DFT-HSE06 gives a lanthanum atom occupying a calcium lattice site (LaCa) in α-calcium difluoride (Δμ_i = 0 for all elements, relative to the elemental phases) (remark: a hybrid suits this metal reservoir poorly; not checked against measurements) a formation energy with Fermi level in mid gap of -1.54 eV, a most stable charge with Fermi level in mid gap of 1 e and a formation energy with Fermi level at valence band top (charge +1) of -6.26 eV.
DFT-HSE06 predicts that a nickel atom occupying a zirconium lattice site (NiZr) in baddeleyite (zirconium(IV) oxide) (Δμ_i = 0 for all elements, relative to the elemental phases) (remark: a hybrid suits this metal reservoir poorly; not checked against measurements) has a formation energy with Fermi level in mid gap of 8.02 eV, a most stable charge with Fermi level in mid gap of -2 e, a formation energy with Fermi level at valence band top (charge +2) of 8.73 eV, a formation energy with Fermi level at valence band top (charge +1) of 9.49 eV, a formation energy with Fermi level at valence band top (charge -1) of 11.90 eV and a formation energy with Fermi level at valence band top (charge -2) of 13.29 eV.